{"formula": "AuHgNi10", "sg": "C2/m", "xc": "DFT-PBEsol", "density of electronic states g(E) within roughly 0.4 eV on either side of the Fermi level [states/eV per atom]": 1.499, "spin polarisation of the electronic states near the Fermi level [%]": -56.51, "largest local magnetic moment (spin contribution) [μ_B]": 0.571}
{"formula": "Sr2NiO2Cl2", "sg": "I4/mmm", "case": "no spin", "xc": "DFT-r2SCAN", "density of electronic states g(E) within roughly 0.4 eV on either side of the Fermi level [states/eV per atom]": 0.491}
{"formula": "MoTa7", "sg": "I4/mmm", "case": "+1.5% biaxial strain in the (001) plane", "xc": "DFT (LDA)", "density of electronic states g(E) within roughly 0.2 eV on either side of the Fermi level [states/eV per atom]": 1.219}
{"formula": "Ge5O12Si", "sg": "Cm", "case": "at 4.5 GPa", "xc": "GW (G₀W₀@HSE06)", "calculated band gap [eV]": 7.2}
{"formula": "AuBaGaZn2", "sg": "I4mm", "xc": "DFT-r2SCAN", "calculated band gap [eV]": 0.0}
{"formula": "Ta3B4", "sg": "Immm", "case": "-1.2% biaxial strain in the (001) plane", "xc": "MACE-MPA-0 (machine-learned potential)", "total energy per atom referenced to zero strain [meV atom⁻¹]": 6.432, "mean in-plane stress (negative in compression) [GPa]": -8.342}
{"formula": "CSe2", "sg": "P42/mnm", "case": "started as P41212", "xc": "r2SCAN+rVV10", "calculated band gap [eV]": 2.6}
{"formula": "Mn3NbTe4", "sg": "P-43m", "xc": "DFT-HSE06", "net magnetization [μB per atom]": 1.5}